RuAl (CsCl-type) Σ9[1-10](221) STGB with Ti on Al sites, solute coverage 1.25 atoms/nm² by PBEsol (remark: not checked against measurements; the solute's site lies off the boundary plane) → E_seg at the most stable site vs. the same site type in bulk RuAl (negative if bound) 0.06 eV